PBE+D3(BJ) predicts that B1 Ba3 (P6$_3$/mcm) (same cell size and shape as Ba$_3$C) has a near-Fermi-level density of states (DOS, window half-width ≈ 0.2 eV) of 1.457 states/eV per atom. DFT-r2SCAN predicts that Mg1 Ni1 Zn1 (Imma) (under an applied pressure of 9 GPa) has a near-Fermi-level density of states (DOS, window half-width ≈ 0.2 eV) of 0.393 states/eV per atom. DFT-PBE gives SbAlNAs (P3m1) (on the lattice of GaAlNAs) a near-Fermi-level density of states (DOS, window half-width ≈ 0.2 eV) of 0.161 states/eV per atom and an average Fermi velocity of 6.565 10⁵ m/s. DFT-PBE gives Al2 B1 Sb4 Y1 (P3m1) (same cell size and shape as ScAl$_2$BSb$_4$) (remark: doubtful) a near-Fermi-level density of states (DOS, window half-width ≈ 0.2 eV) of 0.059 states/eV per atom. WC predicts that TiHfCN (R3m) (+1.5% shear strain between [1-100] and [0001]) has a near-Fermi-level density of states (DOS, window half-width ≈ 0.2 eV) of 0.299 states/eV per atom, an average Fermi velocity of 6.670 10⁵ m/s, an E$_{strained}$ − E$_{unstrained}$ of 1.544 meV per atom and a shear stress σ$_s$ of 3.047 GPa. DFT-PBE gives Nb6 Pd1 Pt1 (P4/mmm) a near-Fermi-level density of states (DOS, window half-width ≈ 0.2 eV) of 1.048 states/eV per atom. DFT-PBEsol predicts that Mn2OTe (R-3m) (remark: doubtful: the average over energy may be far from the value at the Fermi level itself, and can even change the other way) has a near-Fermi-level density of states (DOS, window half-width ≈ 0.2 eV) of 0.305 states/eV per atom. WC gives Al6 Nb1 Ta2 (C222) a near-Fermi-level density of states (DOS, window half-width ≈ 0.2 eV) of 0.728 states/eV per atom. DFT-PBEsol gives NiAs-type CrSb (P63/mmc) a near-Fermi-level density of states (DOS, window half-width ≈ 0.2 eV) of 0.536 states/eV per atom, a DOS spin polarization near E$_F$ of 28.43 % and a max. atomic spin moment m$_s$ of 2.561 μ_B. Experiment gives CrSb (P63/mmc) an ordered moment of 2.7 μB (B8_1 (NiAs type), for Cr, given as 2S, below Neel point, neutron diffraction). LAK gives B2 C3 Th3 (P2/m) a near-Fermi-level density of states (DOS, window half-width ≈ 0.2 eV) of 0.289 states/eV per atom. optB88-vdW gives As1 Nb2 P1 (Imm2) (remark: doubtful) a near-Fermi-level density of states (DOS, window half-width ≈ 0.2 eV) of 0.206 states/eV per atom. DFT-r2SCAN predicts that Ir1 Si2 (Fm-3m) (-1.2% uniaxial deformation along [001]) has a near-Fermi-level density of states (DOS, window half-width ≈ 0.2 eV) of 0.318 states/eV per atom, an average Fermi velocity of 8.635 10⁵ m/s, an E$_{strained}$ − E$_{unstrained}$ of 0.015 meV per atom and a stress along the uniaxial loading direction (positive for tension) of -0.212 GPa.